DFT results

crystal & system & method & remark & Bader charge of Ru (ground state) [e] & Bader charge of Ru (with the core hole, counting its charge) [e] & range of the initial-state Ru 3d5/2 shifts over the like atoms (highest less lowest) [eV] \\
\hline
clean Ru(0001) surface & surface Ru atom (bonded to 9 Ru, and to 2 C and Ru of the adsorbate; 0.2 Å above the adsorbate-free surface's top heavy atom; one of 3 alike) beside intact adsorbed tricarbonyl(2,3-dimethylbutadiene)ruthenium, θ = 0.99 nm⁻² & r2SCAN on r2SCAN+rVV10 geometries & at best metastable, as a reacted form is lower & 0.12 & -0.17 & 0.07 \\